DFT results

SrAl₄ (I4/mmm, tetragonal), barium-for-strontium substitution (Ba_Sr), 1 in 5 | DFT (PBEsol) | lattice parameter a 4.438 Å | c-axis lattice parameter 11.21 Å | avg. dopant–NN distance (16 neighbors) 3.495 Å | relative change in mean atomic volume 1.097 %
pyrochlore lanthanum hafnate | HSE06 hybrid DFT | calculated bandgap energy 5.93 eV [measured: La2Hf2O7 (Fd-3m): band gap = 5.6 eV (film, photoconductivity)]